DFT results

compound  space group  theory  occupation n_2p per O atom  DOS-weighted average of E − E_VBM over occupied O 2p states [eV]
K2Hf(IO3)6  R-3  r2SCAN meta-GGA  4.9  -2.22